Simulation summary

CuNbTe<sub>2</sub> (space group No. 6) (spin-restricted) was studied in r²SCAN+rVV10, where its formation enthalpy equals -0.30 eV/atom.
Within HSE06 hybrid DFT, Sr<sub>3</sub>CaS<sub>4</sub> (space group No. 65) is found to have a formation enthalpy of -2.32 eV/atom.
Ti<sub>4</sub>Cd<sub>2</sub>N (space group No. 227) was studied in r²SCAN+rVV10, where its formation enthalpy equals -0.45 eV/atom.
MoPd<sub>3</sub>Pt<sub>3</sub> (space group No. 176) was studied in r2SCAN meta-GGA, where its formation enthalpy equals -0.20 eV/atom.
Within r²SCAN+rVV10, InSbTe<sub>4</sub> (space group No. 12) is found to have a formation enthalpy of -0.14 eV/atom.
Within r²SCAN+rVV10, Ba9In4H (space group I4/m) is found to have a formation enthalpy of -0.45 eV/atom.
Mn6AlSi (space group C2/m) was studied in r2SCAN meta-GGA, where its formation enthalpy equals -0.20 eV/atom.
TbAuAl<sub>2</sub> (space group No. 63) was studied in r2SCAN meta-GGA, where its formation enthalpy equals -0.74 eV/atom.
Ti<sub>3</sub>Sn<sub>2</sub>O<sub>10</sub> (space group No. 136) was studied in r²SCAN+rVV10, where its formation enthalpy equals -2.77 eV/atom.
Within r²SCANh, Zn<sub>15</sub>SnGe<sub>16</sub>As<sub>8</sub>P<sub>24</sub> (space group No. 1) (spin-restricted) is found to have a formation enthalpy of -0.24 eV/atom.
Ba<sub>3</sub>Au<sub>3</sub>Zn (space group No. 44) was studied in r2SCAN meta-GGA, where its formation enthalpy equals -0.69 eV/atom.
Within r²SCANh, La12TaSb3O28 (space group C2/m) is found to have a formation enthalpy of -3.30 eV/atom.